Simulation summary

## calcium pyrovanadate in C2/m, H in an interstitial position (Hᵢ)
r2SCAN with HSE06 band edges results
unpaired electrons (charge +1): 0.00
unpaired electrons (charge 0): 1

## Sc₃ZnAl₃Ge₂ in P-62m, (11-20) facet, terminated by 2 Al, with ZnGe₂ beneath
r2SCAN meta-GGA results
work function: 4.23 eV

## ordered ZnSnAs₀.₅P₁.₅ in C2, Sb substituting for Sn (Sb_{Sn})
r2SCAN with HSE06 band edges results
zero phonon line (hole capture at charge 0): 1.10 eV
relaxation energy (hole capture at charge 0): 0.25 eV
mean phonon energy (hole capture at charge 0): 29 meV
lower bound on the Huang Rhys factor (hole capture at charge 0): 8.7
classical barrier to nonradiative capture (hole capture at charge 0): 0.72 eV
emission peak if radiative (hole capture at charge 0): 0.85 eV

## ruthenium arsenide in Pnma, (101) facet, As-terminated, with As and 2 Ru beneath
r2SCAN meta-GGA results
surface energy: 1.26 J/m²

## wurtzite aluminum nitride, Hf substituting for Al neighboring Li substituting for Al (Hf_{Al}–Li_{Al})
HSE06 hybrid DFT results
remark: at or just beyond a band edge in HSE06
transition level above valence band (-1/-2): 5.85 eV
transition level below conduction band (-1/-2): -0.26 eV

## brownmillerite Ca₂MnFeO₅, (001) facet, terminated by 2 O, with O beneath
r2SCAN+U results
outer atoms move out from slab middle (O): -0.21 Å

## BaAuAs in P63/mmc
r2SCAN+rVV10 results
states at Fermi level with spin-orbit coupling: 0.04 per eV per atom

## Sb₂Te₂S in R-3m, Sn substituting for Sb (Sn_{Sb}), in the growth that favours it most
r2SCAN+rVV10 with HSE06 band edges results
formation energy with Fermi level in mid gap: 0.16 eV

## hexagonal gallium nitride, Ca substituting for Ga neighboring Mg substituting for Ga (Ca_{Ga}–Mg_{Ga})
r2SCAN meta-GGA results
lowest energy found relative to the nearest pair (charge -2, 4.5 Å apart): -0.23 eV

## Th2Re2Si2C in C2/m
r2SCAN meta-GGA results
formation energy: -0.66 eV per atom

## DyNiGa₂ in Cmcm, (010) facet, Dy-terminated, with 2 Ga beneath
r2SCAN meta-GGA results
outer atoms move out from slab middle (Dy): -0.17 Å

## ordered CdGeAs₁.₅P₀.₅ in C2
r2SCAN+rVV10 with HSE06 band edges results
p type limit above valence band: -0.26 eV
n type limit below conduction band: -0.33 eV